{"compound": "ScHfZnSn", "space_group": "P4mm", "method": "PET-OMat-S (machine-learned potential)", "elastic stiffness c44 [GPa]": 38.82, "ν (Hill average)": 0.343, "longitudinal wave velocity of the polycrystalline aggregate [km/s]": 3.792, "vt (polycrystal) [km/s]": 1.853, "Debye temperature from elastic constants [K]": 227.0}
{"compound": "tetragonal Ir1 Rh2 V1", "space_group": "P4/mmm, #123", "method": "PBEsol", "bulk modulus B0 [GPa]": 310}
{"compound": "orthorhombic Al2 O5 Zr1", "space_group": "Cmcm, #63", "method": "PBEsol", "lowest Γ-point phonon frequency excluding acoustic modes (imaginary reported as negative) [cm^-1]": 68.89, "mean high-frequency relative permittivity": 3.705, "polarization-averaged long-wavelength refractive index": 1.925}
{"compound": "tetragonal Al1 Ba4 Mg1", "space_group": "P4/mmm, #123", "method": "HSE06", "elastic stiffness c33 [GPa]": 19.06, "elastic stiffness c44 [GPa]": 9.80, "ν (Hill average)": 0.191, "longitudinal wave velocity of the polycrystalline aggregate [km/s]": 2.805, "vt (polycrystal) [km/s]": 1.734, "Debye temperature from elastic constants [K]": 156.7}
{"compound": "CuAu-ordered Ga2PAs", "measured": "GaP0.5As0.5 (alloy, F-43m): smallest direct gap 2.04 eV (polycrystal, 1e+17 carriers per cm³, 300 K, electroreflectance)", "method": "LDA", "calculated direct band gap [eV]": 0.862}
{"compound": "rhombohedral Fe2 I1 Na1 O6", "space_group": "R3, #146", "method": "HSE06", "net spin moment [μB per atom]": 0.00}
{"compound": "brookite (TiO2)", "system": "+4.5% shear strain between [100] and [001]", "method": "PBEsol", "lowest Γ-point phonon frequency excluding acoustic modes (imaginary reported as negative) [cm^-1]": 111.9}
{"compound": "monoclinic Li2 S2 Se2 Si1 Zn1", "space_group": "C2, #5", "method": "r²SCAN", "enthalpy of formation [eV per atom]": -1.09}
{"compound": "orthorhombic Ge1 Ni1 Ti1", "space_group": "Pnma, #62", "system": "-1.5% biaxial strain in the (001) plane", "method": "r²SCAN", "lowest Γ-point phonon frequency excluding acoustic modes (imaginary reported as negative) [cm^-1]": 114.2}
{"compound": "tetragonal Co1 In1 Pt2", "space_group": "P4/mmm, #123", "method": "HSE06", "vt (polycrystal) [km/s]": 2.042, "Debye temperature from elastic constants [K]": 272.9}
{"compound": "monoclinic Ag5 In1", "space_group": "P2/m, #10", "method": "PBEsol", "atomic volume [Å³ per atom]": 17.4}
{"compound": "Ca3CdO4", "space_group": "Pmmm", "system": "-0.5% biaxial strain in the (001) plane", "method": "PBEsol", "strain energy [meV/atom]": 0.509, "mean in-plane stress σ∥ (positive = tensile) [GPa]": -1.230}